Calculated properties

Q: What does DFT-PBEsol give for the point defect Cu_Ni (11-fold site) in MnNi5P in P4/mmm, #123 (1 in 20)?
A: The substitution energy is 0.62 eV.

Task: estimate the DFT-PBEsol result for the point defect Vac_W^0 (site 2 of 3) in ordered W0.75Mo0.25 in C2/m, #12 (32-atom cell).
Answer: density of states within about 0.4 eV of the Fermi level 0.528 states/eV per atom

Task: estimate the DFT-PBEsol result for Ir12NiRu3 in Immm.
Answer: volume 13.7 Å³ per atom

Q: What does SevenNet-l3i5 (machine-learned potential) give for the point defect S_Pt^0 in a sheet of ordered HfPtS1.5Se2.5 (36-atom cell, from the pure elements)?
A: The formation energy is 2.06 eV.